Mo3W [Fm-3m, cubic] by r2SCAN, from the Fermi surface -> mean free-carrier plasma frequency ωpl 7.37 eV
TaBO4 [I41/amd] by r2SCAN meta-GGA -> bulk modulus K 300 GPa
Be2O4Si [I-4, tetragonal], temperature: 300 by Boltzmann equation in r2SCAN -> Tr(κL)/3 at 300 K from DFT (r2SCAN) and the Boltzmann transport equation 83.27 W m⁻¹ K⁻¹, smallest eigenvalue of the κL tensor at 300 K (r2SCAN-BTE) 78.06 W m⁻¹ K⁻¹, ratio of largest to smallest principal lattice thermal conductivity at 300 K from the phonon Boltzmann equation at the r²SCAN level 1.10, average phonon broadening relative to mode frequency at 300 K from the BTE with the r2SCAN functional 0.33 %, fractional contribution of intermode tunnelling to κph at T = 300 K from the phonon Boltzmann equation in r2SCAN 0.13 %
Cr2S3 [R-3c, rhombohedral], temperature: 300 by HSE06 hybrid DFT (remark: without scattering by spins) -> κL along the highest-κL direction (BTE, HSE06, 300 K) 33.20 W m⁻¹ K⁻¹, isotopically pure mean κL at 300 K (HSE06, BTE) 28.69 W m⁻¹ K⁻¹, κ_lat (a axis, 300 K, HSE06 BTE) 25.26 W m⁻¹ K⁻¹, bb component of the lattice thermal conductivity tensor at 300 K (BTE with HSE06 force constants) 25.26 W m⁻¹ K⁻¹, phonon thermal conductivity along c at 300 K from Boltzmann transport calculations with the HSE06 hybrid functional 33.20 W m⁻¹ K⁻¹ [experiment: Cr2S3 (phase not stated): thermal conductivity = 2.43 W/(m K)]
B6Be3La2O15 [Cc, monoclinic] by r2SCAN+rVV10 -> formation energy per atom -3.02 eV/atom
La3Ga2AlCr2O12 [P1] by r2SCAN meta-GGA -> MFP below which phonons contribute 50% of κ_lat at 300 K (r²SCAN, BTE) 49.6 nm, 4-phonon to total scattering rate ratio for heat-carrying modes (phonon BTE, r2SCAN, 300 K) 7.9 %
(30-1)-oriented Sb4Se5Te surface [P21/m, monoclinic] by r2SCAN+rVV10 -> γ_surf 0.26 J/m2
HfLiN2O2Sc2 [R-3m, rhombohedral] by r2SCAN+rVV10 -> formation energy per atom -2.70 eV/atom